First-principles data

- HfZrAs3Se in Cmm2, no. 35, substitutional Si on the As site (5-fold site), at a (110) biaxial strain of +3% (ordered structure's axes), site fraction 1/12: LDA substitution energy 1.40 eV
- willemite-II silicon nitride, substitutional vanadium on the Si site, 1 out of 12: SevenNet-0 (machine-learned potential) substitution energy 1.74 eV
- HfCo2 in Fd-3m, no. 227, substitutional Pt on the Co site, 1 out of 16: PET-OMat-S (machine-learned potential) substitution energy -0.84 eV
- β-indium monoselenide in P6_3/mmc, no. 194, substitutional S on the Se site, 1 out of 16: r2SCAN+D3(BJ) substitution energy -0.17 eV
- SiGe in Imm2, no. 44, substitutional Sb on the Ge site, 1 out of 16: MACE-MPA-0 (machine-learned potential) substitution energy 0.32 eV
- Ba2F2BrCl in P4mm, no. 99, substitutional Se on the Cl site, 1 out of 4: PBEsol substitution energy 3.37 eV
- Th2N2BrCl in P21/m, Se substituting for Br, 1 in 4: MACE-MPA-0 (machine-learned potential) substitution energy 0.90 eV
- rock-salt lanthanum monotelluride, substitutional Cl on the Te site, 1 out of 16: AM05 (remark: doubtful: it includes the strain energy of another functional's geometry) substitution energy 0.00 eV
- MoSSe in Pm, no. 6, substitutional Sb on the Se site (site 2 of 4), 1 out of 8: PBE+D3(BJ) substitution energy 1.88 eV
- TaMoCo4 in F-43m, no. 216, substitutional Ru on the Co site, 1 out of 16: PBEsol substitution energy 0.37 eV
- TiWTaC3 in I4mm, Zr substituting for Ta, 1 in 5: PBE substitution energy -0.33 eV
- potassium lanthanum fluoride in Pmn2_1, no. 31, substitutional Na on the K site, 1 out of 4: SevenNet-l3i5 (machine-learned potential) substitution energy 0.25 eV
- LaRu2Al2B in P4/mmm, no. 123, substitutional Co on the Ru site, 1 out of 8: PBEsol (remark: doubtful: it includes the strain energy of another functional's geometry) substitution energy 0.54 eV
- W3MoSe4Te4 in Pmm2, Bi substituting for Te (next to 1 Mo and 2 W), 1 in 8: PBE+D3(BJ) substitution energy 1.54 eV
- InAlBi2 in P-4m2, Ga substituting for Al, 1 in 8: PBEsol substitution energy -0.07 eV
- TaSi4C5 in P3m1, no. 156, substitutional N on the C site (site 5 of 5), 1 out of 20: PBEsol substitution energy -0.94 eV
- BaAgBi in P6_3/mmc, no. 194, substitutional Rb on the Ba site, 1 out of 8: PET-OMAD-S+D3(BJ) (machine-learned potential) substitution energy 1.62 eV
- tungsten ditelluride, substitutional I on the Te site in a sheet, 1 out of 24: PBEsol (remark: doubtful) substitution energy 1.04 eV
- Ga4PN3 in P-43m, C substituting for N, 1 in 12: PET-OMAD-S (machine-learned potential) substitution energy 2.62 eV
- CuPt-ordered InGaSb2, substitutional Zn on the Ga site, 1 out of 7: PBEsol substitution energy 0.33 eV
- B2 NiAl in Pm-3m, In substituting for Al, 1 in 16: PET-MAD-S 1.6 (machine-learned potential) substitution energy 1.50 eV
- sodium octafluoroprotactinate(V) in I4/mmm, no. 139, substitutional Cd on the Na site (site 1 of 2), 1 out of 6: r2SCAN+D3(BJ)-ATM (remark: doubtful: it includes the strain energy of another functional's geometry) substitution energy 2.85 eV
- HfZrCN in R3m, no. 160, substitutional Ti on the Zr site, 1 out of 7: r²SCAN substitution energy 0.44 eV
- ZrNb3C4 in R-3m, no. 166, substitutional O on the C site (next to 6 Nb), 1 out of 16: MACE-MPA-0 (machine-learned potential) substitution energy -2.54 eV